Calculated properties

| formula | space group | functional | bulk modulus B0 [GPa] |
|---|---|---|---|
| Ba2ThO4 | Pbam, no. 55 | r2SCAN | 93 |
| Y4GeTe3 | Cmmm | r²SCAN+rVV10 | 67 |